- ruthenium impurity at the CSL Σ5 (310)[001] symmetric tilt boundary in fcc copper, solute on the roomiest Cu site, 0.81 nm² of boundary per solute atom: DFT (r2SCAN) (remark: this method missed its lab check) dopant or impurity segregation energy, bulk Cu substitutional site as zero (negative if trapped) -0.28 eV